DFT results

Calculations on ordered Sn0.4Ge0.6Se0.8Te0.2(010) surface (Cm) (4.1 Å thick layer) with PET-MAD-S 1.6 (machine-learned potential) yield a surface energy per unit area of 0.2 J/m^2. Calculations on Au8CdCu5Zn2 (Cm) (far configuration) with r2SCAN yield an average DOS within approximately ±0.4 eV of the Fermi level of 0.271 states/eV per atom. With SOGGA, we obtain for a P-for-N substitution in In4NAs3 (P-4m2) (1 out of 4) (remark: doubtful: it includes the strain energy of another functional's geometry) an energy of substitution of -1.3 eV. With r2SCAN, we obtain for the (100) surface of CaFeCoC2 (I-4m2) (10.2 Å film) a WF of 4.2 eV. Calculations on a two-dimensional crystal of LiCrBr4 with PBEsol yield a highest spin moment of any atom of 2.855 μ_B. Calculations on Ba4Ca5 (I4/mmm) with HSE06 yield an average DOS within approximately ±0.4 eV of the Fermi level of 1.195 states/eV per atom. With LDA, we obtain for the (11-20) surface of CsICl6 (R-3m) (20.0 Å film) an E_vac − E_CBM of 5.7 eV. With HSE06+D3, we obtain for a sheet of LaH2I (P-3m1) (1 layer) (remark: doubtful: two programs disagree under rVV10) a directionally averaged hole effective mass (harmonic mean) of 0.960 m_0. With r2SCAN, we obtain for V2Ru(001) surface (Cmcm) (6.3 Å thick layer) an average nearest-neighbor distance ⟨d_NN⟩ of 2.514 Å, a separation of the film's two opposite outermost atomic planes of 4.250 Å and a shortest nearest-neighbor distance of 2.451 Å. With HSE03, we obtain for V9Cu(010) surface (Cmmm) (7.9 Å thick layer) a calculated band gap E_g of 0.0 eV. With PBEsol, we obtain for a neutral native K interstitial in KAs4O6Br (P6/mmm) (36-atom host supercell, chemical potentials taken from the elemental phases) a ΔE_f of 0.8 eV. With MACE-MPA-0 (machine-learned potential), we obtain for AuAsO4 (I-4) a Hill shear modulus of 28.15 GPa, an isotropic Young's modulus in the Voigt–Reuss–Hill (VRH) scheme of 67.15 GPa, an elastic modulus C11 of 132.6 GPa, an elastic modulus C12 of -31.14 GPa, an elastic modulus C13 of 23.91 GPa and an elastic modulus C33 of 42.56 GPa.